Calculated properties

Calculations on the B20 PtAl (001) surface in P2_13, cubic (12.2 Å thick film) with DFT (r2SCAN) yield a density of electronic states g(E) within roughly 0.2 eV on either side of the Fermi level of 0.223 states/eV per atom.

Calculations on the Ni2In3 (10-10) surface in P-3m1, trigonal (11.5 Å thick film) with DFT-PBE yield a density of electronic states g(E) within roughly 0.2 eV on either side of the Fermi level of 0.520 states/eV per atom.

Calculations on a sheet of NbWS2Se2 in Cm (2 layers) with DFT-PBEsol yield a density of electronic states g(E) within roughly 0.2 eV on either side of the Fermi level of 0.537 states/eV per atom.

With PW91, we obtain for the SnPbSi3CGe4 (010) surface in Cm, monoclinic (7.8 Å thick film) a density of electronic states g(E) within roughly 0.2 eV on either side of the Fermi level of 0.296 states/eV per atom.

Calculations on a (010) slab of WGeSi (thickness ≈ 8 Å, indexed as {001} in the underlying tetragonal cell, Pt substituted for the outermost Ge) with r2SCAN+rVV10 yield a density of electronic states g(E) within roughly 0.2 eV on either side of the Fermi level of 0.663 states/eV per atom.

Calculations on a (001) slab of In (thickness ≈ 14 Å) with DFT-PBEsol yield a density of electronic states g(E) within roughly 0.2 eV on either side of the Fermi level of 0.485 states/eV per atom.

With DFT (LDA), we obtain for Co5Ni in P2/m, monoclinic a density of electronic states g(E) within roughly 0.2 eV on either side of the Fermi level of 1.146 states/eV per atom, a spin polarisation near the Fermi level of -65.82 % and a highest spin moment of any atom of 1.616 μ_B.

With DFT-PBE, we obtain for a (010) slab of nisbite (NiSb2) (12.7 Å thick film) a density of electronic states g(E) within roughly 0.2 eV on either side of the Fermi level of 0.550 states/eV per atom.

With DFT (r2SCAN), we obtain for lonsdaleite-type Sn (remark: doubtful) a density of electronic states g(E) within roughly 0.2 eV on either side of the Fermi level of 0.021 states/eV per atom.

Calculations on Ta in Im-3m with DFT-PBE yield a density of electronic states g(E) within roughly 0.2 eV on either side of the Fermi level of 1.304 states/eV per atom and a mean Fermi velocity ⟨vF⟩ of 6.111 10⁵ m/s.

With DFT (r2SCAN), we obtain for the CoAgAl4 (11-20) surface in R-3m, rhombohedral (4.1 Å thick film) (remark: doubtful) a density of electronic states g(E) within roughly 0.2 eV on either side of the Fermi level of 0.490 states/eV per atom.

With AM05, we obtain for a (110) slab of Ca (t ≈ 14 Å, outermost Ca atoms replaced with Mg) a density of electronic states g(E) within roughly 0.2 eV on either side of the Fermi level of 1.069 states/eV per atom.